Simulation summary

tetragonal ReSi2 was studied in PBEsol, where its density equals 10.31 g/cm³, its energy above competing phases equals 170 meV/atom and its states at Fermi level equals 0.41 per eV per atom. As measured, it has a density of 10.84 g/cm³ (tetragonal).
HgSO4 (Pmn21) was studied in r2SCAN+rVV10, where its density equals 6.53 g/cm³, its energy above competing phases equals -80 meV/atom and its cohesive energy equals 3.73 eV/atom. Experimentally, HgSO4 (Pmn21) has a density of 6.47 g/cm³ (orthorhombic, 298 K).
Zn3Au4Mg (Im-3m, #229) was studied in r2SCAN, where its density equals 13.08 g/cm³, its energy above competing phases equals 18 meV/atom and its states at Fermi level equals 0.22 per eV per atom.
Within r2SCAN+rVV10, MnGa2GeN4 (I-42m) is found to have a density of 5.80 g/cm³, an energy above competing phases of 40 meV/atom and a cohesive energy of 4.65 eV/atom.